Calculated properties

Task: estimate the TPSSh result for Cd3 Mg4 Mn1 S4 Te4 (Cm) (+4.5% axial strain along [010] at fixed cross-section).
Answer: computed band-gap energy 2.07 eV

Q: What does PBE0 give for Ge5S3Se2 (Immm) (remark: doubtful: the k-mesh, or the interpolation on it, may be too coarse)?
A: The computed band-gap energy is 0.49 eV.

Q: What does HSE12 give for CaPtO3 (Cmcm) (+0.75% shear strain between [100] and [010])?
A: The computed band-gap energy is 3.57 eV.

Task: estimate the DD-RSH-CAM result for BaS (P63mc).
Answer: computed band-gap energy 4.38 eV
As measured, BaS (Fm-3m) has a band gap of 3.78 eV.

Q: What does hybrid DFT (HSE06) give for Al3 Lu2 P3 S3 (Pmm2)?
A: The computed band-gap energy is 2.50 eV.

Task: estimate the evGW0@PBEsol result for Br2 H2 Hf2 S1 Te1 (Pm).
Answer: computed band-gap energy 2.52 eV

Task: estimate the HSE06@PBE result for B1 NaF (-1.6% (001) biaxial strain).
Answer: computed band-gap energy 8.66 eV
Measurements on unstrained NaF (Fm-3m) find a band gap of 11.5 eV.

Task: estimate the DFT-PBEsol result for W3TaSi8 (Cmmm).
Answer: computed band-gap energy 0.00 eV